| compound | symmetry | case | functional | result |
|---|---|---|---|---|
| ordered Rb0.5Na0.5IO3 | No. 6 | - | GGA-PBEsol | wavenumber of the lowest-lying optical phonon at the Brillouin zone centre (negative if imaginary) -50.23 cm⁻¹; average ε∞ 3.902; n_avg (long-wavelength limit, mean over directions) 1.975 |
| zinc sulfide (ZnS) | No. 160 | +4.5% biaxial strain in the (0001) plane | Stillinger-Weber (force field) | wavenumber of the lowest-lying optical phonon at the Brillouin zone centre (negative if imaginary) 62.98 cm⁻¹ |
| ordered Cd0.25Hg0.75S0.25Te0.75 | No. 38 | +1.6% biaxial strain in the (001) plane | GAM | wavenumber of the lowest-lying optical phonon at the Brillouin zone centre (negative if imaginary) 18.65 cm⁻¹ |
| Cr2TiSiC4 | No. 156 | - | GGA-PBEsol | wavenumber of the lowest-lying optical phonon at the Brillouin zone centre (negative if imaginary) 124.3 cm⁻¹ |
| Lu6TeO12 | R-3 | on the lattice of Y6TeO12 | HSE | wavenumber of the lowest-lying optical phonon at the Brillouin zone centre (negative if imaginary) 79.03 cm⁻¹ |
| Bi4MgO8 | No. 2 | +2% biaxial strain in the (001) plane | GGA-PBEsol | wavenumber of the lowest-lying optical phonon at the Brillouin zone centre (negative if imaginary) 51.12 cm⁻¹ |
| PbCd2S3 | Imm2 | - | GGA-PBEsol | wavenumber of the lowest-lying optical phonon at the Brillouin zone centre (negative if imaginary) 26.45 cm⁻¹; average ε∞ 6.580; n_avg (long-wavelength limit, mean over directions) 2.565 |
| LuY3B4 | No. 8 | +1.6% biaxial strain in the (001) plane, other dimensions held | MACE-MPA-0 (machine-learned potential) | wavenumber of the lowest-lying optical phonon at the Brillouin zone centre (negative if imaginary) 78.82 cm⁻¹ |
| Al2SeSTe | No. 9 | - | GGA-PBEsol | wavenumber of the lowest-lying optical phonon at the Brillouin zone centre (negative if imaginary) 49.29 cm⁻¹; average ε∞ 6.155; n_avg (long-wavelength limit, mean over directions) 2.481 |
| Ca6S5 | No. 12 | - | GGA-PBEsol | wavenumber of the lowest-lying optical phonon at the Brillouin zone centre (negative if imaginary) 126.6 cm⁻¹ |
| TeAsBr | P3m1 | on the lattice of TeAsCl | rVV10 | wavenumber of the lowest-lying optical phonon at the Brillouin zone centre (negative if imaginary) 84.91 cm⁻¹ |
| SnAuMg2 | No. 123 | - | PET-MAD-S 1.6 (machine-learned potential) | wavenumber of the lowest-lying optical phonon at the Brillouin zone centre (negative if imaginary) 51.65 cm⁻¹ |
| AlTaNb | No. 74 | - | r²SCAN | wavenumber of the lowest-lying optical phonon at the Brillouin zone centre (negative if imaginary) 56.14 cm⁻¹ |
| SrCaPt2Ga | Imm2 | -1.5% biaxial strain in the (010) plane | r²SCAN | wavenumber of the lowest-lying optical phonon at the Brillouin zone centre (negative if imaginary) 87.67 cm⁻¹ |
| ordered In0.5Al0.5P0.75As0.25 | No. 160 | +1% uniaxial strain along [0001] | r²SCAN | wavenumber of the lowest-lying optical phonon at the Brillouin zone centre (negative if imaginary) 44.86 cm⁻¹; average ε∞ 8.756; n_avg (long-wavelength limit, mean over directions) 2.959 |
| BiSb3Se4Te2 | No. 6 | - | r2SCAN+D3(BJ) | wavenumber of the lowest-lying optical phonon at the Brillouin zone centre (negative if imaginary) 38.58 cm⁻¹ |